First-principles data

Within HSE06 at r2SCAN's lattice, a pair made of B on the Mg site and F on the O site in B1 MgO (Cs-symmetric defect, net charge +2) is found to have a mean B–O distance (defect B to 3 O neighbours) of 1.399 angstrom and a mean F–Mg distance (defect F to 3 Mg neighbours) of 2.114 angstrom.